compound	case	method	remark	result
V_O defect in the interface region of Al2SiO5 on GaN(0001)	0.8 Å into the amorphous Al2SiO5 from interface 1, the Ga face, (0001), of GaN against Al2SiO5, total charge +1, reaction: H in the O vacancy → the vacancy + H on a nearby anion	HSE06 hybrid DFT	one path at one site in one model; the products have a lower arrangement; not checked against measurements	back-reaction barrier, Eb,rev 1.20 eV; reaction energy 1.40 eV
hydroxylated m-HfO2(-111) with 2.3 terminal and 2.3 bridging OH plus 2.3 H2O per nm²	etch step *Hf + *OH + HF(g) + HF(g) → *Hf-F + HF(g) + H2O(g) (HF turning OH into H2O, with a second HF as the proton's relay), cell area 1.31 nm²	rev-vdW-DF2//r²SCAN+rVV10	not checked against measurements; a barrierless path may exist; a higher saddle may lie on the way; a lower path may exist; the product is barely a minimum; the saddle covers only a later part of the step; the saddle covers only part of the step	energy barrier of the back reaction from the adsorbed products 0.06 eV
fluorinated anatase TiO2(101), with 5.2 terminal F and 5.2 bridging F per nm²	etch step *TiF2 + *O + HF(g) + H2O(g) → *TiF2-F + *O-H + H2O(g) (HF splitting its H-F bond over TiF2 and O, with H2O as the proton's relay), cell area 1.16 nm²	ωB97M-V//r²SCAN+rVV10	not checked against measurements; a higher saddle may lie on the way; the product is barely a minimum; the saddle covers only a later part of the step; the saddle covers only part of the step	energy barrier of the back reaction from the adsorbed products 0.03 eV
a Si dangling bond (backed by three N) near the interface of Si3N4 on the polar faces of GaN	1.0 Å into the amorphous Si3N4 from interface 2, the N face, (000-1), of GaN against Si3N4, total charge 0, reaction: Si• + H2 → Si-H + H	r²SCAN+rVV10	one path at one site in one model; the products have a lower arrangement; not checked against measurements	back-reaction barrier, Eb,rev 0.14 eV; reaction energy 0.43 eV
stepped (000-1) surface of 4H-SiC (bilayer step height), all other surface sites capped by H	reaction SiH4(g) → SiH3* + H* (dissociative adsorption) at two neighbouring atoms of a step's edge (bare Si and bare Si), surface supercell of 2.62 nm²	rev-vdW-DF2//r²SCAN+rVV10	r2SCAN+rVV10 missed its lab check on barriers; a barrierless path may exist; a spin crossing wasn't calculated; its electronic state is in doubt	reverse barrier height Eb,rev 2.60 eV
Si(110), with one F on each top Si atom	etch step (*Si)SiF3 + HF(g) → *SiH + SiF4(g) (HF breaking the last Si-Si back bond; once the site has reacted with 2 F2), 1.25 nm² cell	rev-vdW-DF2//r²SCAN+rVV10	r2SCAN+rVV10 missed its lab check on barriers; a higher saddle may lie on the way; a lower path may exist; may include the relief of strain in an etched pit	energy barrier for the back reaction from the adsorbed product complex 4.16 eV
(0001) surface of β-Si3N4 covered with 6.0 F/nm² and 6.0 NH/nm²	etch step (*N)SiF3 + *Si-F → *N-*Si + SiF4(g), where the two that stay were already bonded before the step (SiF4 leaving, with a neighbour's F; once the site has reacted with 2 HF), cell area 1.50 nm²	HSE06-D3(BJ)//r²SCAN+rVV10	r2SCAN+rVV10 missed its lab check on barriers; a higher saddle may lie on the way; the product is barely a minimum; the saddle covers only part of the step	energy barrier of the back reaction from the adsorbed products 0.04 eV
hydroxylated α-quartz SiO2(0001) with 9.7 geminal silanols per nm²	etch step (*O)2SiF2 + HF(g) → (*O)SiF3 + *OH (HF breaking the Si-O back bond, with a neighbouring group of the surface as the proton's relay), cell area 1.44 nm²	HSE06-D3(BJ)//r²SCAN+rVV10	r2SCAN+rVV10 missed its lab check on barriers; a higher saddle may lie on the way; the saddle covers only a later part of the step; the saddle covers only part of the step	transition-state energy relative to the final state, ETS − EFS 0.55 eV
bare MgO(100)	etch step Br2(g) → Br (on 1 Mg) + Br (on 1 O) (Br2 breaking its Br-Br bond), 1.41 nm² cell	RPBE//r²SCAN+rVV10	not checked against measurements; the product is barely a minimum	back-reaction barrier 0.04 eV
clean α-Al2O3(0001) surface	ligand transfer O* + MoF6 → O-MoF5* + F*, which hands F to a top Al atom (originally bonded to 3 O), cell area 1.37 nm²	r²SCAN+rVV10	not checked against measurements; other bonds change too	transition-state energy relative to the final state, ETS − EFS 2.07 eV
O vacancy near the interfaces of HfO2 over SiO2 on Si(001)	1.1 Å into the amorphous HfO2 from interface 2, the first interface of SiO2 with HfO2, total charge +1, reaction: H in the O vacancy → the vacancy + H on a nearby anion	HISS	one path at one site in one model; the products have a lower arrangement; not checked against measurements	back-reaction barrier, Eb,rev 0.55 eV; reaction energy 2.72 eV
H-covered Ge(110)	reaction SnH4(g) + H* → SnH3* + H2(g) (exchange with a surface group; the two bonds swap partners) at a surface Ge atom, 1.36 nm² cell	HSE06-D3(BJ)//r²SCAN+rVV10	not checked against measurements; other bonds change too; the product isn't quite the equation's	reverse barrier height with respect to the products in their adsorbed state 1.37 eV
vacant O site near the boundary between non-crystalline Al2O3 and non-crystalline InGaZn4O7	1.9 Å into the amorphous Al2O3 from interface 1, total charge +2, reaction: H in the O vacancy + H on a nearby anion → the vacancy + H2	HSE06 hybrid DFT	one path at one site in one model; not checked against measurements	back-reaction barrier, Eb,rev 0.52 eV
O vacancy near the interface of SiO2 on relaxed Si0.25Ge0.75(001)	0.1 Å into the Si0.25Ge0.75 from interface 1, total charge 0, reaction: Si-Si + H2 → Si-H + H-Si	RPBE	one path at one site in one model; not checked against measurements	back-reaction barrier, Eb,rev 1.55 eV
defect-free O site near the all-amorphous interface of HfO2 on InGa3Zn2O8	2.0 Å into the amorphous HfO2 from interface 1, total charge +1, reaction: O-H → H on another O, sought towards the channel's middle	HISS	one path at one site in one model; the products have a lower arrangement; not checked against measurements	back-reaction barrier, Eb,rev 0.95 eV
threefold-coordinated As atom (two Ga neighbors, one Al neighbor, one dangling bond) near the Al2O3/As-terminated GaAs(001) interface	1.0 Å into the GaAs from interface 2, the lower As-terminated (001) face of GaAs against Al2O3, total charge 0, reaction: As• + H2O → As-OH + H	r²SCAN+rVV10	one path at one site in one model; the released atom ends up bonded, not free; an end point may not be fully relaxed; more than one step, with one saddle converged; the products have a lower arrangement; not checked against measurements	back-reaction barrier, Eb,rev 0.03 eV
AlN(0001) with 0.75 ML OH and 0.25 ML H2O on the top-layer Al sites	etch step *Al + *OH + HF(g) + HF(g) → *Al-F + HF(g) + H2O(g) (HF turning OH into H2O, with a second HF as the proton's relay), in-plane cell area of 1.00 nm²	RPBE//r²SCAN+rVV10	not checked against measurements; a higher saddle may lie on the way; other bonds change too; the polar slab has an unscreened field; the saddle covers only a later part of the step; the saddle covers only part of the step; the surface is metastable, as it has a lower form	energy barrier for the back reaction from the adsorbed product complex 0.59 eV
an O vacancy near the interface of amorphous Al2O3 on amorphous InGa3Zn2O8	5.1 Å into the amorphous Al2O3 from interface 2, total charge +2, reaction: H in the O vacancy + H on a nearby anion → the vacancy + H2	HISS	one path at one site in one model; the H2 is bound to the site; not checked against measurements	back-reaction barrier, Eb,rev 0.12 eV
dangling bond of Ge3≡Ge• type near the Ge(001)/Al2O3 interface	0.7 Å into the Ge from interface 1, the upper (001) face of Ge against Al2O3, total charge +1, reaction: Ge-H → bare Ge + H in a nearby bond	r2SCAN meta-GGA	one path at one site in one model; the bonds that change differ from those named; an end point may not be fully relaxed; more than one step, with one saddle converged; not checked against measurements	back-reaction barrier, Eb,rev 0.08 eV
a Si dangling bond (backed by two C and one N) near the interface of nitrided SiO2 on 4H-SiC(11-20)	0.6 Å into the 4H-SiC from interface 1, total charge 0, reaction: Si-H + HF → Si-F + H2	HISS	one path at one site in one model; an end point may not be fully relaxed; the products have a lower arrangement; not checked against measurements	back-reaction barrier, Eb,rev 2.01 eV; reaction energy -0.61 eV
a Ga dangling bond (backed by three N) near the interface of SiO2 on the polar faces of GaN	0.7 Å into the GaN from interface 1, the Ga face, (0001), of GaN against SiO2, total charge 0, reaction: Ga• + H2O → Ga-OH + H	r²SCAN+rVV10	one path at one site in one model; the released atom ends up bonded, not free; the end is hardly a minimum; more than one step, with one saddle converged; the end differs between HSE06 and r2SCAN; not checked against measurements	back-reaction barrier, Eb,rev 0.03 eV
N(Ga)2(Al) dangling-bond defect near the interfaces of Si3N4 with the polar faces of Al0.25Ga0.75N	1.0 Å into the Al0.25Ga0.75N from interface 2, the N face, (000-1), of Al0.25Ga0.75N against Si3N4, total charge 0, reaction: N• + H2 → N-H + H	r2SCAN meta-GGA	one path at one site in one model; the bonds that change differ from those named; the released atom ends up bonded, not free; an end point may not be fully relaxed; more than one step, with one saddle converged; the path dips below its end; not checked against measurements	back-reaction barrier, Eb,rev 0.59 eV
clean Si(001) 2×1	reaction Si2H6(g) → Si2H5* + H* (dissociative adsorption; Si2H5 goes to the Ga atom and H to the Si atom) at the two atoms of one dimer (bare Si and bare Ga), surface supercell of 2.36 nm²	r²SCAN+rVV10	this method missed its lab check on barriers; one fragment hasn't reached its own site; other bonds change too	reverse barrier height Eb,rev 0.61 eV
vacant O site near the boundary between non-crystalline Al2O3 and non-crystalline In3GaZn2O8	1.4 Å into the amorphous Al2O3 from interface 2, total charge +1, reaction: H in the O vacancy → the vacancy + H on a nearby anion	r2SCAN meta-GGA	one path at one site in one model; the products have a lower arrangement; not checked against measurements	back-reaction barrier, Eb,rev 0.60 eV; reaction energy 1.41 eV